Calculated properties

Task: estimate the LDA on r2SCAN+rVV10 geometries result for a free-standing (100) slab of polar orthorhombic (Pca21) HfO₂ with 6 cation layers (polar axis c, 1×2 cell, bare, doped with 1 Al for Hf and 1 interstitial H per 51 Å² cell, dopants in the second cation layer) (remark: the same calculation in r2SCAN+rVV10 missed its lab check; includes a lasting rearrangement of the host; the doped film is only metastable with the dopants in the middle).
Answer: Al segregation energy with respect to the middle of the slab (negative values favor segregation) -1.073 eV per Al